Simulation summary

- Sc$_2$RuAg in #123: r²SCAN V$_{zz}$ at the Sc nucleus 0.38 ×10²¹ V/m², EFG asymmetry parameter η at the Sc site 0.00, Sc quadrupolar coupling magnitude 2.01 MHz, highest NQR transition frequency for Sc 0.431 MHz, V$_{zz}$ at the Ru nucleus 7.02 ×10²¹ V/m², EFG asymmetry parameter η at the Ru site 0.00